According to TPSS, tetragonal vanadium(II) fluoride (P42/mnm) ((001) plane strained biaxially by -0.5%) has a magnetic moment of 1.00 Bohr magnetons per atom.
At the PBEsol level, Mn2CuAl (Pmmm) (+0.75% shear strain between [010] and [100]) shows a magnetic moment of 1.36 Bohr magnetons per atom.
According to r²SCAN, cubic CdMnFe4O8 (F-43m) has a magnetic moment of 1.07 Bohr magnetons per atom.
According to PBEsol, rhombohedral EuPbSeTe (R3m) ((0001) plane strained biaxially by -1.5%) has a magnetic moment of 1.75 Bohr magnetons per atom.